{"formula": "LaIr4In6", "sg": "I-42m", "xc": "r²SCAN", "La-5d N(E_F) per eV per La atom": 0.52, "La-4f N(E_F) per eV per La atom": 0.11, "Ir-5d N(E_F) per eV per Ir atom": 0.54, "In-5s N(E_F) per eV per In atom": 0.047, "In-5p N(E_F) per eV per In atom": 0.50}
{"formula": "VW3Cr4", "sg": "No. 123", "xc": "r²SCAN", "V-3d N(E_F) per eV per V atom": 0.36, "W-5d N(E_F) per eV per W atom": 0.16, "Cr-3d N(E_F) per eV per Cr atom": 0.30}
{"formula": "Ta4FePt", "sg": "No. 124", "xc": "r²SCAN", "Ta-5d N(E_F) per eV per Ta atom": 0.81, "Fe-3d N(E_F) per eV per Fe atom": 0.64, "Pt-5d N(E_F) per eV per Pt atom": 0.16}
{"formula": "CaRh2", "sg": "No. 194", "xc": "r²SCAN", "Ca-3d N(E_F) per eV per Ca atom": 0.13, "Rh-4d N(E_F) per eV per Rh atom": 0.76}
{"formula": "Cr(SO4)2Br", "sg": "No. 12", "xc": "r2SCAN+U+rVV10", "Cr-3d N(E_F) per eV per Cr atom": 0.66, "S-3p N(E_F) per eV per S atom": 0.005, "Br-4p N(E_F) per eV per Br atom": 1.37, "O-2p N(E_F) per eV per O atom": 0.13}
{"formula": "SrIr6Si4", "sg": "No. 187", "xc": "r²SCAN", "Sr-4d N(E_F) per eV per Sr atom": 0.21, "Ir-5d N(E_F) per eV per Ir atom": 0.33, "Si-3p N(E_F) per eV per Si atom": 0.12}
{"formula": "L21 Cu2MnSn", "xc": "r²SCAN", "Cu-3d N(E_F) per eV per Cu atom": 0.052, "Mn-3d N(E_F) per eV per Mn atom": 0.37, "Sn-5s N(E_F) per eV per Sn atom": 0.038, "Sn-5p N(E_F) per eV per Sn atom": 0.24}
{"formula": "Pd9Ag2Sb", "sg": "No. 123", "xc": "r²SCAN", "Pd-4d N(E_F) per eV per Pd atom": 0.81, "Ag-4d N(E_F) per eV per Ag atom": 0.057, "Sb-5s N(E_F) per eV per Sb atom": 0.042, "Sb-5p N(E_F) per eV per Sb atom": 0.22}
{"formula": "Y2NiPt", "sg": "No. 26", "xc": "r²SCAN", "Y-4d N(E_F) per eV per Y atom": 0.80, "Ni-3d N(E_F) per eV per Ni atom": 0.31, "Pt-5d N(E_F) per eV per Pt atom": 0.12}
{"formula": "Ca2AgGe2Si", "sg": "Fmmm", "xc": "r²SCAN", "Ca-3d N(E_F) per eV per Ca atom": 0.17, "Ag-4d N(E_F) per eV per Ag atom": 0.019, "Ge-4s N(E_F) per eV per Ge atom": 0.009, "Ge-4p N(E_F) per eV per Ge atom": 0.15, "Si-3p N(E_F) per eV per Si atom": 0.12}
{"formula": "Sc4Rh2PtSn", "sg": "No. 166", "xc": "r²SCAN", "Sc-3d N(E_F) per eV per Sc atom": 0.33, "Rh-4d N(E_F) per eV per Rh atom": 0.46, "Pt-5d N(E_F) per eV per Pt atom": 0.24, "Sn-5s N(E_F) per eV per Sn atom": 0.020, "Sn-5p N(E_F) per eV per Sn atom": 0.28}
{"formula": "NbV2Ga3", "sg": "No. 65", "xc": "r²SCAN", "Nb-4d N(E_F) per eV per Nb atom": 0.66, "V-3d N(E_F) per eV per V atom": 0.80, "Ga-4s N(E_F) per eV per Ga atom": 0.023, "Ga-4p N(E_F) per eV per Ga atom": 0.12}
{"formula": "Ga4Sn", "sg": "No. 12", "xc": "r²SCAN", "Ga-4s N(E_F) per eV per Ga atom": 0.060, "Ga-4p N(E_F) per eV per Ga atom": 0.21, "Sn-5s N(E_F) per eV per Sn atom": 0.080, "Sn-5p N(E_F) per eV per Sn atom": 0.35}
{"formula": "Hf3Rh5", "sg": "Cmmm", "xc": "r²SCAN", "Hf-5d N(E_F) per eV per Hf atom": 0.19, "Rh-4d N(E_F) per eV per Rh atom": 0.46}
{"formula": "MgAg2Zn2", "sg": "P4/mbm", "xc": "r²SCAN", "Ag-4d N(E_F) per eV per Ag atom": 0.026, "Zn-3d N(E_F) per eV per Zn atom": 0.003}
{"formula": "Mn3Rh4Al", "sg": "No. 47", "xc": "r²SCAN", "Mn-3d N(E_F) per eV per Mn atom": 0.39, "Rh-4d N(E_F) per eV per Rh atom": 0.49, "Al-3p N(E_F) per eV per Al atom": 0.15}